Computed values

amorphous In-Ga-Zn-O (In:Ga:Zn = 3:2:1), In atom (bonded to 5 O; to 6 O without the defect; 3.88 Å from the defect) at an O vacancy (charge +2; the missing O was bonded to 1 In, 1 Ga and 1 Zn; nearest metals Ga at 2.1 Å, Zn at 2.1 Å, In at 2.2 Å, Ga at 3.1 Å and Ga at 3.3 Å) by r²SCAN (remark: such values missed their lab check, which had only other elements; a learned potential made the glass) -> ¹¹⁵In NQCC (C_Q) -115 MHz, electric field gradient asymmetry parameter 0.84
amorphous In-Ga-Zn-O (In:Ga:Zn = 10:1:1), In atom (neighbours O at 2.14, 2.25, 2.25, 2.41 and 2.57 Å; H at 1.75 Å; nearest metal Zn at 3.06 Å; 1.75 Å from the defect) at an O vacancy holding one H (charge -1; as H on metal; the missing O was bonded to 4 In; nearest metals In at 2.0 Å, In at 2.5 Å, In at 2.5 Å, Ga at 2.7 Å and In at 3.2 Å) by HSE06 on r2SCAN geometries (remark: such values missed their lab check, which had only other elements; a learned potential made the glass; it may ionize in a larger cell; metals trap two of the electrons, and in HSE06 such forms are almost never as stable as charge +1; includes a lasting rearrangement of the glass) -> ¹¹⁵In NQCC (C_Q) -461 MHz, electric field gradient asymmetry parameter 0.29
amorphous In-Ga-Zn-O (In:Ga:Zn = 3:1:1), In atom (bonded to 5 O; 3.39 Å from the defect) at an O vacancy holding one H (charge +1; as H on metal; the missing O was bonded to 2 In and 2 Zn; nearest metals Zn at 1.7 Å, Zn at 1.8 Å, In at 2.5 Å, In at 2.7 Å and Zn at 3.6 Å) by LAK on r2SCAN geometries (remark: such values missed their lab check, which had only other elements; a learned potential made the glass) -> ¹¹⁵In NQCC (C_Q) -209 MHz
amorphous In-Ga oxide (In:Ga = 2:1), In atom (bonded to 6 O; 3.61 Å from the defect) at an O vacancy holding one H (charge +1; as H on metal; the missing O was bonded to 4 In; nearest metals In at 2.0 Å, In at 2.3 Å, In at 2.4 Å, In at 2.5 Å and In at 3.3 Å) by LAK on r2SCAN geometries (remark: such values missed their lab check, which had only other elements; a learned potential made the glass; includes a lasting rearrangement of the glass) -> ¹¹⁵In NQCC (C_Q) -156 MHz
amorphous In-Ga-O with In:Ga = 1:2, In atom (bonded to 5 O; to 6 O without the defect; 3.51 Å from the defect) at an O vacancy (charge +2; the missing O was bonded to 2 Ga; nearest metals Ga at 2.2 Å, Ga at 2.7 Å, Ga at 2.9 Å, In at 3.4 Å and In at 3.5 Å) by LAK on r2SCAN geometries (remark: such values missed their lab check, which had only other elements; a learned potential made the glass) -> ¹¹⁵In NQCC (C_Q) 276 MHz
amorphous In-Ga-Zn-O (In:Ga:Zn = 4:1:1), In atom (bonded to 5 O at 2.05 to 2.26 Å), defect-free, quenched sample 7 by r2SCAN with semicore states (remark: such values missed their lab check, which had only other elements; a learned potential made the glass) -> ¹¹⁵In NQCC (C_Q) -209 MHz
amorphous In-Zn oxide (In:Zn = 2:1), In atom (bonded to 6 O at 2.11 to 2.55 Å), defect-free, quenched sample 3 by LAK on r2SCAN geometries (remark: such values missed their lab check, which had only other elements; a learned potential made the glass) -> ¹¹⁵In NQCC (C_Q) -211 MHz
amorphous In-Zn-O with In:Zn = 1:3, In atom (with a share of the trapped electrons; neighbours O at 2.12, 2.15, 2.17 and 2.33 Å; nearest metal In at 2.86 Å; 2.04 Å from the defect) at an O vacancy (charge 0; the missing O was bonded to 3 In and 1 Zn; nearest metals In at 1.8 Å, In at 2.0 Å, Zn at 2.5 Å, In at 2.7 Å and In at 3.5 Å) by LAK on r2SCAN geometries (remark: such values missed their lab check, which had only other elements; a learned potential made the glass; it may ionize in a larger cell) -> ¹¹⁵In NQCC (C_Q) -253 MHz, electric field gradient asymmetry parameter 0.73
amorphous In-Ga-Zn-O (In:Ga:Zn = 1:1:4), In atom (bonded to 5 O; 2.55 Å from the defect) at interstitial H (charge +1; as a hydroxyl; nearest metals Zn at 2.4 Å, In at 2.5 Å, Zn at 2.5 Å, In at 2.6 Å and Zn at 2.7 Å) by LAK on r2SCAN geometries (remark: such values missed their lab check, which had only other elements; a learned potential made the glass; includes a lasting rearrangement of the glass) -> ¹¹⁵In NQCC (C_Q) 201 MHz
amorphous In-Ga-Zn-O (In:Ga:Zn = 5:1:6), In atom (bonded to 5 O and 1 H; to 5 O without the defect; 2.00 Å from the defect) at an O vacancy with one H 2.1 Å away (charge -1; as H on metal; the missing O was bonded to 2 In and 2 Zn; the metals nearest to the vacant site are In at 1.4 Å, Zn at 2.2 Å, Zn at 2.6 Å, Zn at 2.7 Å and In at 2.7 Å) by r²SCAN (remark: such values missed their lab check, which had only other elements; a learned potential made the glass; the structure isn't a minimum in HSE06; it may ionize in a larger cell; metals trap two of the electrons, and in HSE06 such forms are almost never as stable as charge +1; the sign means little, as η is near 1) -> ¹¹⁵In NQCC (C_Q) 105 MHz, electric field gradient asymmetry parameter 0.99
amorphous In2O3, In atom (bonded to 6 O; 2.97 Å from the defect) at an O vacancy (charge +2; the missing O was bonded to 3 In; nearest metals In at 2.2 Å, In at 2.4 Å, In at 2.6 Å, In at 3.0 Å and In at 3.4 Å) by r²SCAN (remark: such values missed their lab check, which had only other elements; a learned potential made the glass) -> ¹¹⁵In NQCC (C_Q) -166 MHz, electric field gradient asymmetry parameter 0.83
amorphous In-Zn-O with In:Zn = 1:1, In atom (bonded to 6 O; 3.16 Å from the defect) at interstitial H (charge -1; as H on metal; nearest metals Zn at 1.6 Å, Zn at 1.6 Å, In at 2.9 Å, In at 2.9 Å and In at 3.2 Å) by HSE06 on r2SCAN geometries (remark: such values missed their lab check, which had only other elements; a learned potential made the glass; usually not the lowest form at this charge; includes a lasting rearrangement of the glass) -> ¹¹⁵In NQCC (C_Q) -162 MHz